Formula; Symmetry; Case; Method; Remark; Result
single Sb atom inserted into an amorphous SiCN:H network with 39 at.% H; -; charge +2, Fermi level at mid-gap, mean over cells' lowest sites; DD-PBE0 on r2SCAN geometries; "not checked against measurements; the glass is a bond-switching model"; dissolution energy with respect to a free Sb atom 1.74 eV
niobium subnitride; No. 162; H bound to the Nb vacancy, H next to 3 Nb and 1 N, including the vacancy's formation, H taken from H2 gas, removed Nb referred to the pure element; DFT (r2SCAN); not checked against measurements; "solution energy without ZPE correction 2.44 eV; solution energy E_sol including zero-point energy 2.50 eV"
Al1 Os1; No. 221; F bound to the Al vacancy, F next to 2 Al, one Os atom moved from its own site to a site of Al, including the vacancy's formation, F taken from HF with release of H2, removed Al referred to the pure element; r2SCAN+rVV10 on rescaled r2SCAN geometries; not checked against measurements; "solution energy without ZPE correction 3.88 eV; dissolution energy with r2SCAN zero-point correction 3.80 eV"
Al3Sc; Pm-3m; F trapped at a vacancy of Al, F next to 1 Al and 2 Sc, including the vacancy's formation, F taken from HF with release of H2, removed Al referred to the pure element; DFT (r2SCAN); not checked against measurements; "solution energy without ZPE correction 1.05 eV; solution energy E_sol including zero-point energy 0.98 eV"
amorphous SiO2 of low density; -; one NH3 molecule, at one cell's lowest site, centred 2.45 Å from the nearest atom of the undisturbed glass, closest contact N to Si 2.00 Å; rev-vdW-DF2 on r2SCAN+rVV10 geometries; "not checked against measurements; the glass is a bond-switching model"; dissolution energy (referenced to the free gas, negative if favorable) -1.00 eV
copper dialuminide; No. 140; copper-site silver; optB86b-vdW on r2SCAN geometries; not checked against measurements; solution energy of Ag relative to bulk Ag and bulk Cu 0.75 eV
dipalladium silicide; No. 189; nitrogen at an interstitial site, most stable site, N next to 2 Si, N taken from N2 gas; PBEsol on rescaled r2SCAN geometries; not checked against measurements; "solution energy without ZPE correction 1.97 eV; dissolution energy with r2SCAN zero-point correction 1.96 eV"
fluorosilicate glass (SiOF) with 7 atomic percent fluorine (model composition Si₃₆F₈O₆₈); -; one H2 molecule, at one cell's lowest site, centred 2.97 Å from the nearest atom of the undisturbed glass, closest contact H to F 2.71 Å; r2SCAN+rVV10; "not checked against measurements; the glass is a bond-switching model"; "dissolution energy (referenced to the free gas, negative if favorable) -0.13 eV; ZPE term in the dissolution energy 0.06 eV"
Ga_i in a-SiN:H ([H] = 20 at.%); -; charge +3, Fermi level at mid-gap, mean over cells' lowest sites; DD-PBE0 on r2SCAN geometries; "not checked against measurements; the glass is a bond-switching model; the glass settled further in some cells; the guest binds to a flaw of the glass in some cells"; dissolution energy with respect to a free Ga atom 1.60 eV
ZrB2; P6/mmm; interstitial W; DFT (r2SCAN); "not checked against measurements; may not be converged with the cell's size; it pushes an atom of B off its site"; dissolution energy of W, referenced to bulk W 12.65 eV
RhAl; Pm-3m; N trapped at a vacancy of Rh, N next to 4 Al and 1 Rh, including the vacancy's formation, N taken from NH3 with release of H2, removed Rh referred to the pure element; DFT (r2SCAN); not checked against measurements; "solution energy without ZPE correction 3.52 eV; solution energy E_sol including zero-point energy 3.10 eV"
interstitial Al in amorphous Ta₃₆Si₁₄N₅₀; -; relaxed from the largest voids, mean over sites; PBEsol on r2SCAN geometries; "not checked against measurements; a learned potential made the glass; the glass settled further at some sites"; dissolution energy relative to bulk Al -0.78 eV
tungsten monocarbide; No. 187; nickel at an interstitial site; DFT (r2SCAN); not checked against measurements; dissolution energy of Ni, referenced to bulk Ni 5.45 eV
NiSi; Pnma; interstitial Al; PBEsol on r2SCAN geometries; "not checked against measurements; it pushes an atom of Ni off its site"; dissolution energy of Al, referenced to bulk Al 2.21 eV
one extra Sb atom in 7% F fluorosilicate glass (SiOF); -; charge -1, Fermi level at mid-gap, mean over cells' lowest sites; HSE06 on r2SCAN geometries; "not checked against measurements; the glass is a bond-switching model"; dissolution energy with respect to a free Sb atom 2.94 eV
titanium disilicide; No. 70; nitrogen at an interstitial site, most stable site, N next to 2 Si and 1 Ti, N taken from N2 gas; r2SCAN+rVV10 on rescaled r2SCAN geometries; not checked against measurements; "solution energy without ZPE correction 0.47 eV; dissolution energy with r2SCAN zero-point correction 0.51 eV"
an extra Co atom in hydrogenated amorphous silicon carbonitride (SiCN:H) with 39% H; -; charge +2, Fermi level at mid-gap, mean over cells' lowest sites; HSE06 on r2SCAN geometries; "not checked against measurements; the glass is a bond-switching model; the glass settled further in some cells; this method may prefer other sites"; dissolution energy with respect to a free Co atom -0.20 eV
tungsten mononitride; No. 221; nitrogen-site nickel; optB86b-vdW on r2SCAN geometries; not checked against measurements; E_sol(Ni) vs. bulk Ni and N₂ 2.97 eV
interstitial Rb impurity in carbon-doped silicon oxide (SiCOH) with 2 CH3 per 3 Si; -; charge +1, Fermi level at mid-gap, mean over cells' lowest sites; r2SCAN+rVV10 on r2SCAN geometries; "not checked against measurements; the glass is a bond-switching model"; "dissolution energy relative to bulk Rb -2.32 eV; dissolution energy with respect to a free Rb atom -3.14 eV"
ruthenium metal; No. 194; carbon at an interstitial site, most stable site, C next to 6 Ru, C taken from CH4 with release of H2; RPBE on rescaled r2SCAN geometries; the same calculation in r2SCAN missed its lab check on heats of solution; "solution energy without ZPE correction 2.89 eV; dissolution energy with r2SCAN zero-point correction 2.36 eV"
TiAl3; I4/mmm; interstitial B, most stable site, B next to 5 Al and 1 Ti, B taken from α-rhombohedral B; DFT (r2SCAN); not checked against measurements; solution energy without ZPE correction 0.93 eV
ruthenium monoaluminide; No. 221; sulfur at an interstitial site, most stable site, S next to 2 Al and 4 Ru, S taken from H2S with release of H2; PBEsol on rescaled r2SCAN geometries; not checked against measurements; "solution energy without ZPE correction 2.84 eV; dissolution energy with r2SCAN zero-point correction 2.78 eV"
molybdenum mononitride; No. 62; silicon at an interstitial site; RPBE on r2SCAN geometries; "not checked against measurements; the perfect host can distort, which makes this less sure"; dissolution energy of Si, referenced to bulk Si 6.13 eV
interstitial Zn in amorphous TiN; -; relaxed from the largest voids, mean over sites; RPBE on r2SCAN geometries; "not checked against measurements; a learned potential made the glass"; dissolution energy relative to bulk Zn 1.54 eV